Within DFT-r2SCAN, double perovskite Ba2LuSbO6 is found to have an electronic part of the relative permittivity at the r²SCAN level of 4.03.